Computed values

Q: What does PET-OMAD-S (machine-learned potential) give for BiAgSr2 (No. 123) (starting from P4/mmm structure 1)?
A: The bulk modulus K is 31 GPa.